ordered HfBr1.5Cl1.5 (P-62m, #189) was studied in rev-vdW-DF2 (remark: doubtful), where its mean density of states in a window of roughly ±0.4 eV centred on EF equals 0.288 states/eV per atom.
Within DFT-PBEsol, antiperovskite ZnCNi3 (remark: doubtful) is found to have a mean density of states in a window of roughly ±0.4 eV centred on EF of 0.638 states/eV per atom.
Within DFT (LDA), BaSrPt2As2 (P-3m1) (3 + 3 superlattice) (remark: doubtful: differences from other cells or methods may come from unequal k-meshes, smearings or other settings) is found to have a mean density of states in a window of roughly ±0.4 eV centred on EF of 0.564 states/eV per atom.
Within SCAN, SnPbGeSi (Pmm2, #25) (SL with (m, n) = (3, 3)) (remark: doubtful: the k-mesh, or the interpolation on it, may be too coarse) is found to have a mean density of states in a window of roughly ±0.4 eV centred on EF of 0.079 states/eV per atom.
Within TPSS, ZrMoN2 (P-6m2, #187) is found to have a mean density of states in a window of roughly ±0.4 eV centred on EF of 0.279 states/eV per atom.
Within DFT-PBEsol, C15 YIr2 (Fd-3m, #227) is found to have a mean density of states in a window of roughly ±0.4 eV centred on EF of 0.710 states/eV per atom.
Hf2S2TeSe (Cm, #8) (SL with (m, n) = (1, 1)) was studied in WC, where its mean density of states in a window of roughly ±0.4 eV centred on EF equals 0.138 states/eV per atom.
Within WC, HfZrV2Si2Ge2 (Pmm2, #25) (SL with (m, n) = (1, 1)) is found to have a mean density of states in a window of roughly ±0.4 eV centred on EF of 0.788 states/eV per atom.